r²SCAN+rVV10 run on substrate-free Hf0.5Zr0.5O2 film 5 cation layers thick, cut parallel to the (111) plane of the monoclinic P21/c crystal, Hf and Zr in alternate planes, with 3 NH3 taken up on each face per 49 Å² cell (remark: not checked against measurements; sensitive to the arrangement of H) finished: unsigned vacuum potential jump ΔV_vac between opposite faces = 0.00 eV, change in ionization potential relative to the bare film (from the bulk VBM, averaged over both surfaces) = -2.78 eV